First-principles data

Compound & Symmetry & Case & Functional & Remark & Result \\
\hline
V at the (10$\bar{1}$2)[1$\bar{2}$10] symmetric tilt grain boundary of hcp Ru & - & A = 0.69 nm² per solute & DFT (r2SCAN) & only its sign was checked against measurements & Rice-Wang change in the work of separation per solute atom (negative if embrittling) (solute left where the cleavage finds it) 0.33 eV; change in the work of separation per area (solute left where the cleavage finds it) 0.08 J/m² \\
gaseous AsCl2(NHMe) & - & name: dichloro(methylamino)arsine & binary-encounter-Bethe (BEB) theory on G0W0 levels//ωB97X-D3(BJ) & this method missed its lab check & peak total electron-impact ionization cross section 16.3 Å² \\
interstitial O near the interface of Al2O3 on Si(001) & - & 5.2 Å into the amorphous Al2O3 from interface 2, the lower (001) face of Si against Al2O3, bonded to 2 Al + 1 O at charge 0, bonded to 3 Al at charge -2 & HISS & one site in one model; one charge is only metastable; its depth differs with its charge; the same calculation in HSE06 missed its lab check & transition level above valence band of Si (0/-2) -0.73 eV \\
a-Ga-Zn-O (cation ratio Ga:Zn = 1:1) & - & nearest metal to an H on metal at an O vacancy holding one H (charge -1; with two electrons trapped on metals) & LAK ΔSCF on r2SCAN geometries & not checked against measurements; a learned potential made the glass; some sites may ionize in a larger cell; some sites aren't minima in HSE06; some sites include a lasting rearrangement of the glass & scatter (1σ) of the core-level Zn 2p binding-energy shift (over 11 sites where that is Zn) 0.33 eV \\
monoclinic HfO$_2$ & P2$_1$/c, monoclinic & O–H complex (O$_{i}$–H$_{i}$), net magnetization 1 μB (q = +2), 0 μB (q = +1), metastable geometry for q = +1 & DFT (r2SCAN) & the pair isn't bound at some charges; one charge is only metastable; the host also self-traps holes; such energies were too low in their lab check & vertical photoionization energy (hole release from charge +2) 1.72 eV \\
substitutional Mn on Al sites at the IrAl(110)/TaN(0001) interface (WC-type TaN, Ta-terminated) & - & area per solute 1.14 nm², supercell with 9:16 surface cells, rotation angle 5.9°, in-plane strains in TaN of -0.4% and -4.2% & DFT (r2SCAN) & this method missed its lab check; an idealized interface, with no sites tried inside the TaN; the host has moments that may be an artifact; the conductor would break within itself first & Rice-Wang change in the work of separation per solute atom (negative if embrittling) (solute on the IrAl fracture surface) 0.30 eV; change in the work of separation per area (solute on the IrAl fracture surface) 0.04 J/m² \\
bare (100) face of TiN & - & O atom (bonded to C and Si, and to Ti of the surface; O-C 1.42 Å, O-Si 1.71 Å, O-surface Ti 2.27 Å) of intact adsorbed Si(nPr)(OMe)3, adsorbed at a surface density of 0.56 × 10¹⁴ per cm² & r2SCAN ΔSCF on r2SCAN+rVV10 geometries & not checked against measurements; the hole is probably overscreened in this small cell & core-level O 1s binding-energy shift (relative to O bonded to C and Si in gaseous Si(nPr)(OMe)3, after adding the adsorbate-free surface's work function) -1.46 eV; final-state (screening) part of the O 1s shift (relative to O bonded to C and Si in gaseous Si(nPr)(OMe)3, after adding the adsorbate-free surface's work function) -2.18 eV \\
amorphous ZrO$_2$/amorphous Al$_2$O$_3$ heterostructure & - & O atom (bonded to 2 Zr at 1.92 to 1.93 Å with an angle of 151°; 2.9 Å from the defect's centre; 2.9 Å into the amorphous ZrO2 from the interface) at an O vacancy (charge 0; 5.7 Å into the amorphous ZrO2 from the interface) in a stack & PBEsol ΔSCF on HSE06 geometries & atoms' shifts narrowly missed their lab check; one small model of the interface; includes a wider rearrangement of the stack & core-level O 1s binding-energy shift (relative to the same atom without the defect) 0.10 eV; initial-state part of the O 1s shift (relative to the same atom without the defect) 0.10 eV; final-state (screening) part of the O 1s shift (relative to the same atom without the defect) 0.00 eV \\
Al(111) with no preadsorbed species & - & band of the skeletal bend at CH bonded to two C and Ru (mixed with the bend of CH bonded to two C and Ru; skeletal bend at Ru bonded to four Al and five C; the higher in wavenumber of 2 such; 2 modes per cell) at the reacting site after the step RuCp2 → Ru(C5H5)* + C5H5*, cell covering 1.1 square nanometres & DFT (PBEsol) & not checked against measurements; the product may have lower forms & infrared intensity (per cell, field normal to the surface) 0.0 km/mol \\
Re & P6$_3$/mmc, hexagonal & isolated 1.12 nm thick (0001) slab, thickness of 5 atomic planes & RPBE on rescaled r2SCAN geometries & - & density of states at the Fermi level 0.855 states/(eV atom) \\
amorphous InGaZnO4 & - & reaction Ga-O + H2O → Ga-OH + H-O of one molecule with one Ga-O bond, at one 1.91 Å bond picked for a low transition state, with the attacked Ga bonded to 5 O, and the leaving O to 2 Ga and 1 In at angles of 104° and 105° to the bond & r2SCAN+rVV10 & this method missed its lab check on reaction energies; a learned potential made the glass; other bonds change too; the search is unsure in glasses with a metal & reaction energy (from the free gas and the empty glass, negative if favourable) -0.67 eV \\
diamond-cubic Ge & Fd-3m & C on Ge's site next to a vacancy of Ge, at the measured lattice, charge -2, spin 1, about Cs symmetry, nucleus: Ge with 1 C at 1.99 Å and 3 Ge at 2.48 to 2.51 Å, 1.99 Å from the atom with the most spin, mean of 3 alike & r2SCAN on HSE06 geometries & the isotropic part lacks core polarization & isotropic ⁷³Ge hyperfine coupling a 4.48 MHz; axial ⁷³Ge hyperfine coupling b (A∥ = a + 2b) -0.29 MHz \\
first transition state (TS1) along the pathway by which HBr breaks the Ga–P bond of Ga(OH)$_2$(H$_2$O)-PH$_2$ (a cluster representing GaP) in water & - & 3 further explicit waters, etchant at 1 mol/L, its parts already together, a path on which the metal first binds the new group; at this point: Ga-Br forms & B3LYP-D4/C-PCM & the vibrations don't confirm a saddle & magnitude of the imaginary frequency 26 cm-1 \\
sapphire (Al$_2$O$_3$) & - & Ca–C complex (CaAl–CO), charge -1, spin 1, about C1 symmetry, nucleus: Ca with 5 O at 2.07 to 2.34 Å and 1 C at 2.34 Å, part of the defect, 2.34 Å from the atom with the most spin & r2SCAN on HSE06 geometries & the isotropic part lacks core polarization & isotropic ⁴³Ca hyperfine coupling a -16.2 MHz; axial ⁴³Ca hyperfine coupling b (A∥ = a + 2b) -3.15 MHz \\
aqueous Si–Si bond cleavage in SiH$_2$F-SiH$_3$ (a cluster model of silicon) by H2O with the assistance of H$_3$PO$_4$ & - & 3 additional explicit H₂O, etchant at 1 mol L⁻¹, associative reaction path & ωB97M-V/SMD//B3LYP-D4 & this method missed its lab check; the change with temperature is unreliable; the vibrations don't confirm a saddle & Gibbs energy barrier at 80 °C (largest rise from the reactants or any minimum reached first) 113.7 kJ/mol; log10 of the Eyring rate per bond in s⁻¹ (80 °C, 1 mol/L of etchant) -3.9; Gibbs energy barrier at 160 °C (largest rise from the reactants or any minimum reached first) 128.3 kJ/mol; log10 of the Eyring rate per bond in s⁻¹ (160 °C, 1 mol/L of etchant) -2.5 \\
zinc(II) oxide & - & technetium on the zinc site, charge +3, spin 1, about C3v symmetry, nucleus: O with 1 Tc at 1.83 Å and 3 Zn at 2.13 to 2.24 Å, 1.83 Å from the atom with the most spin, mean of 3 alike & r2SCAN on HSE06 geometries & in a test radical the isotropic part was over 25% off the all-electron value & isotropic ¹⁷O hyperfine coupling a -6.54 MHz; axial ¹⁷O hyperfine coupling b (A∥ = a + 2b) -8.50 MHz \\
a-In-Ga-O (cation ratio In:Ga = 1:1) & - & O atom (bonded to 3 In at 2.05 to 2.08 Å), defect-free quenched configuration #5 & HSE06 on r2SCAN geometries & such values missed their lab check; a learned potential made the glass & quadrupole coupling C_Q of ¹⁷O 5.95 MHz \\
reaction Ta((CH3)3CN)(N(CH3)2)2N* + H* → Ta((CH3)3CN)(N(CH3)2)N* + HN(CH3)2* on N-terminated ε-TaN(10-11) & - & - & rev-vdW-DF2 & this method missed its lab check & activation barrier from the separately adsorbed reactants 1.75 eV \\
gas-phase ligand exchange Ti(N(CH3)2)3Cp + Zn(C2H5)2 → Ti(N(CH3)2)2(C2H5)Cp + Zn(N(CH3)2)(C2H5) & - & - & PW6B95-D3(BJ)//ωB97X-D3(BJ) & not checked against measurements; part of the path wasn't followed, so the barrier may be higher & transition-state enthalpy at 298 K (relative to the separated reactants, singlet path) 64.1 kJ/mol \\
[TiCl(OH)(H$_2$O)$_4$]²⁺(aq) + e⁻ ⇌ [TiCl(OH)(H$_2$O)$_4$]⁺(aq) & - & - & ωB97M-V/SMD//B3LYP-D4 with 12 explicit outer waters & the method's mean absolute error on like measurements is 0.19 V & standard reduction potential vs SHE 0.39 V \\
GaAs & - & interstitial Ru (Ru$_{i}$), M$_{tot}$ = 0 μ_B at q = +2, M$_{tot}$ = 1 μ_B at q = +1 & DFT (r2SCAN) & the carrier changes its orbital on the way; from an extrapolated curve; such barriers missed their lab check, and real ones can be far lower & classical capture barrier from the configuration-coordinate curves (electron capture at charge +2) 0.95 eV \\
rhombohedral LaAlO3 & R-3c & Hf on Al's site next to interstitial H, charge +1, C1 symmetry, atom: the defect's H, with 1 O, 1 Hf and 2 La as neighbours & DFT (r2SCAN) & may depend on the cell's size and k-points & on-site force constant (stiffest axis, with all other atoms held) 4.58 eV/Å²; on-site force constant (middle axis, with all other atoms held) 3.96 eV/Å²; on-site force constant (softest axis, with all other atoms held) 2.28 eV/Å²; harmonic zero-point energy with H less that with D 52 meV \\
4H-SiC & P63mc & O on C's site next to Sc on Si's site, 4H polytype, charge -1, Cs symmetry & DFT (r2SCAN) & - & mean distance from O to 2 Si neighbours (for the defect's O) 1.675 Å; net spin moment 0 μB \\
a-Ga-Zn-O (cation ratio Ga:Zn = 1:2) & - & Ga atom (neighbours O at 1.82, 1.82 and 1.91 Å; H at 1.58 Å; nearest metal Zn at 2.59 Å; 1.58 Å from the defect) at an O vacancy holding one H (charge -1; as H on metal; the missing O was bonded to 1 Ga and 3 Zn; nearest metals Zn at 1.7 Å, Ga at 1.9 Å, Zn at 1.9 Å, Zn at 2.0 Å and Zn at 3.5 Å) & LAK ΔSCF on r2SCAN geometries & not checked against measurements; a learned potential made the glass; it may ionize in a larger cell; metals trap two of the electrons, and in HSE06 such forms are almost never as stable as charge +1; without the cell's charged background, about 0.2 eV higher per unit of positive charge & core-level Ga 2p binding-energy shift (relative to its element's mean in the defect-free film) -0.62 eV \\